crystal; space group; system; theory; result
GaAlAs2Sb4; Cm, monoclinic; -; DFT (r2SCAN); minimum optical phonon frequency ω_min at the Γ point (imaginary modes negative) 25.76 cm-1
silica; C2, monoclinic; -2.4% biaxial strain in the (010) plane; DFT (PBEsol); minimum optical phonon frequency ω_min at the Γ point (imaginary modes negative) 39.49 cm-1
BaSrMgMoO6; F-43m, cubic; at 20 GPa; DFT (PBEsol); "minimum optical phonon frequency ω_min at the Γ point (imaginary modes negative) -74.66 cm-1; relative permittivity ε_r (electronic contribution, averaged over directions) 5.083; directionally averaged long-wavelength refractive index 2.255; signed birefringence (n_ε − n_ω) 0.000"
Ruddlesden-Popper Ba2ZrO4; I4/mmm; at 9 GPa; DFT (r2SCAN); "minimum optical phonon frequency ω_min at the Γ point (imaginary modes negative) 99.72 cm-1; relative permittivity ε_r (electronic contribution, averaged over directions) 4.219; directionally averaged long-wavelength refractive index 2.054; signed birefringence (n_ε − n_ω) 0.043"
Sc2SnSiO7; Cm, monoclinic; -; MACE-MPA-0 (machine-learned potential); minimum optical phonon frequency ω_min at the Γ point (imaginary modes negative) 61.58 cm-1
ScAlSi2O7; C2, monoclinic; -; DFT (PBEsol); "minimum optical phonon frequency ω_min at the Γ point (imaginary modes negative) 119.3 cm-1; relative permittivity ε_r (electronic contribution, averaged over directions) 3.421; directionally averaged long-wavelength refractive index 1.850"
YPd2Ga; Fm-3m, cubic; -; HISS; minimum optical phonon frequency ω_min at the Γ point (imaginary modes negative) 68.81 cm-1
Al5N3P2; R3m, rhombohedral; -; DFT (r2SCAN); minimum optical phonon frequency ω_min at the Γ point (imaginary modes negative) 77.30 cm-1
Ca2InNi2; Immm, orthorhombic; -; DFT (PBEsol); minimum optical phonon frequency ω_min at the Γ point (imaginary modes negative) 100.2 cm-1
CaCoCu2; R3m, rhombohedral; -; DFT (r2SCAN); minimum optical phonon frequency ω_min at the Γ point (imaginary modes negative) 86.17 cm-1
GaAl4N2As3; I-4m2, tetragonal; on the lattice of GaAl4N2P3; DFT (r2SCAN); minimum optical phonon frequency ω_min at the Γ point (imaginary modes negative) 62.07 cm-1
chalcopyrite CuAlSe2; I-42d; +2% biaxial strain in the (100) plane; DFT (PBEsol); minimum optical phonon frequency ω_min at the Γ point (imaginary modes negative) 63.16 cm-1
NaB2NbO6; R-3, rhombohedral; -; r2SCAN+D3(BJ)-ATM; "minimum optical phonon frequency ω_min at the Γ point (imaginary modes negative) 165.9 cm-1; relative permittivity ε_r (electronic contribution, averaged over directions) 3.590; directionally averaged long-wavelength refractive index 1.895; signed birefringence (n_ε − n_ω) -0.308"
Sc2NS; R3m; -; DFT (PBEsol); "minimum optical phonon frequency ω_min at the Γ point (imaginary modes negative) 226.7 cm-1; basal-plane resistivity due to electron-phonon scattering at 300 K 20.09 micro-ohm cm; c-axis ρ_e-ph at 300 K 99.98 micro-ohm cm; electron-phonon coupling parameter 0.305; electron mean free path at 300 K 5.971 nm"
NiGeF6; R-3, rhombohedral; -; DFT (PBEsol); minimum optical phonon frequency ω_min at the Γ point (imaginary modes negative) 135.9 cm-1
In2Ga2AsSb3; Pmm2, orthorhombic; -2% biaxial strain in the (100) plane; SevenNet-0 (machine-learned potential); minimum optical phonon frequency ω_min at the Γ point (imaginary modes negative) 38.46 cm-1
InAu2AsS4; P1, triclinic; at 2 GPa; DFT (r2SCAN); "minimum optical phonon frequency ω_min at the Γ point (imaginary modes negative) 43.63 cm-1; relative permittivity ε_r (electronic contribution, averaged over directions) 9.200; directionally averaged long-wavelength refractive index 3.033"
Pt4Ag3; I4/mmm, tetragonal; -; DFT (PBEsol); minimum optical phonon frequency ω_min at the Γ point (imaginary modes negative) 38.60 cm-1
Na3SbS4; P-43m; -; DFT (PBEsol); minimum optical phonon frequency ω_min at the Γ point (imaginary modes negative) 53.15 cm-1
SiP; R-3m; -; SevenNet-l3i5+D3(BJ) (machine-learned potential); minimum optical phonon frequency ω_min at the Γ point (imaginary modes negative) 84.01 cm-1
AlAgZn; P-6m2, hexagonal; on the lattice of MgAgZn; hybrid DFT (HSE06); minimum optical phonon frequency ω_min at the Γ point (imaginary modes negative) -35.89 cm-1
Mo2RuIr5Al4; I4/mmm, tetragonal; -1.6% uniaxial strain along [100]; PET-MAD-S 1.6 (machine-learned potential); minimum optical phonon frequency ω_min at the Γ point (imaginary modes negative) -113.6 cm-1
Ca6ZrSe8; Fm-3m, cubic; at 1 GPa; DFT (PBEsol); "minimum optical phonon frequency ω_min at the Γ point (imaginary modes negative) 73.25 cm-1; relative permittivity ε_r (electronic contribution, averaged over directions) 6.321; directionally averaged long-wavelength refractive index 2.514; signed birefringence (n_ε − n_ω) 0.000"
Sc2N; P63mc, hexagonal; -; DFT (PBEsol); minimum optical phonon frequency ω_min at the Γ point (imaginary modes negative) 55.07 cm-1